DFT results

When the (11-20) surface of ScAgGa (space group P63/mmc) (6.7 Å film) is calculated with r2SCAN+rVV10, the work function φ is 4.46 eV.

When the (010) Ir₅Mn surface (space group Cmmm) (slab thickness = 22.7 Å) is calculated with LDA, the work function φ is 5.10 eV.

When the (110) CuNi₃ surface (space group P4/mmm) (slab thickness = 3.5 Å) is calculated with HSE06 (remark: doubtful: the run may have ended in a false, metastable or unconverged electronic or spin state), the work function φ is 4.66 eV.

We ran PBEsol on the (0001) surface of Pt2Cu (space group P63/mmc) (19.7 Å film) and found that its work function φ is 5.80 eV.

We ran PBEsol on the (100) RuMoNb₆ surface (space group I4/mmm) (slab thickness = 9.1 Å) and found that its work function φ is 4.42 eV.

We ran LDA on the (110) Al₄NiSc surface (space group P2₁/m) (slab thickness = 11.4 Å) and found that its work function φ is 4.23 eV.

When the (110) surface of Ti8C3N2 (space group C2/m) (10.2 Å film) is calculated with r2SCAN+D3(BJ)-ATM, the work function φ is 3.26 eV.

We ran PBEsol on the (110) surface of Ga2GeBi (space group I-42d) (8.5 Å film) (remark: doubtful) and found that its work function φ is 4.04 eV.

We ran HSE06 on the (100) surface of Ca3Pd2Au7 (space group C2/m) (4.5 Å film) (remark: doubtful) and found that its work function φ is 3.88 eV.

When the (110) surface of Mg2AuSn (space group P4/mmm) (11.5 Å film) is calculated with HSE06, the work function φ is 4.02 eV.

We ran TASK on the (100) surface of SrAu5Ga (space group I-4m2) (10.7 Å film) and found that its work function φ is 4.33 eV.

We ran r2SCAN on the (0001) D024 Pd₃Zr surface (slab thickness = 11.5 Å) and found that its work function φ is 4.66 eV.

When the (101) TcCs₂Br₄I₂ surface (space group I4/mmm) (slab thickness = 12.4 Å) is calculated with PBEsol, the work function φ is 5.00 eV.

We ran PBEsol on the (112̄0) PbZr₂C MAX phase surface (slab thickness = 5.1 Å) and found that its work function φ is 3.32 eV.

We ran HSE06 on the (010) lanthanum diarsenide surface (space group P2₁/c) (slab thickness = 13.7 Å) (remark: doubtful) and found that its work function φ is 3.26 eV.

We ran PBEsol on the (101) surface of Ti4MnBi2 (space group I4/mcm) (8.9 Å film) and found that its work function φ is 3.98 eV.

We ran LDA on a (0001) film of Mg3YCu3 (about 9 Å thick (on the ordered crystal's own axes), with Cd for the outermost Mg) and found that its work function φ is 4.12 eV.

When the (110) AlInTi₂ surface (space group P4/mmm) (slab thickness = 4.1 Å) is calculated with r2SCAN, the work function φ is 4.13 eV.

We ran r2SCAN on the (001) In₆Rh₅ surface (space group Immm) (slab thickness = 13.6 Å) and found that its work function φ is 4.49 eV.

When a (110)-oriented film of RhTa₄ (thickness ≈ 10 Å, indexed as {310} in the underlying cubic cell, V substituted for the outermost Ta) is calculated with TASK (remark: doubtful), the work function φ is 3.57 eV.

When a (110)-oriented film of ZnCo₂Si (thickness ≈ 11 Å, indices referred to the ordered cell, Fe substituted for the outermost Co) is calculated with HSE06 (remark: doubtful), the work function φ is 4.56 eV.

We ran r2SCAN on the (112̄0) TiHf₃P₄ surface (space group P3m1) (slab thickness = 9.0 Å) and found that its work function φ is 4.00 eV.

We ran optB86b-vdW on the (101) Pd₃ScCa₂ surface (space group P4/mmm) (slab thickness = 9.6 Å) and found that its work function φ is 3.46 eV.

We ran r2SCAN on the (100) surface of V2Co2Au (space group P4/mbm) (10.2 Å film) and found that its work function φ is 4.22 eV.

When the (112̄0) V₂CSn MAX phase surface (slab thickness = 6.2 Å) is calculated with rev-vdW-DF2, the work function φ is 4.12 eV.

We ran LDA on the (100) Ag₂RhF₈ surface (space group C2/m) (slab thickness = 9.6 Å) and found that its work function φ is 7.55 eV.

We ran r2SCAN on the (110) Ag₅Zr surface (space group C2/m) (slab thickness = 11.0 Å) and found that its work function φ is 4.14 eV.

When the (101̄0) Sn₃Ni₂IrLa₃ surface (space group P6̄2m) (slab thickness = 19.2 Å) is calculated with HSE06, the work function φ is 2.63 eV.

When the (101̄1) tin sesquiselenide surface (space group R3̄c) (slab thickness = 8.7 Å) is calculated with rMGGAC (remark: doubtful: the run may have ended in a false, metastable or unconverged electronic or spin state), the work function φ is 5.11 eV.

When the (001) surface of Y2SnTe4 (space group C2/m) (6.8 Å film) is calculated with r2SCAN+D3(BJ)-ATM, the work function φ is 5.52 eV.

When the (110) SnAuAg surface (space group F4̄3m) (slab thickness = 13.6 Å) is calculated with r2SCAN+SOC, the work function φ is 4.52 eV.

When the (100) surface of MgNiO3 (space group Pnma) (7.7 Å film) is calculated with PBEsol, the work function φ is 6.16 eV.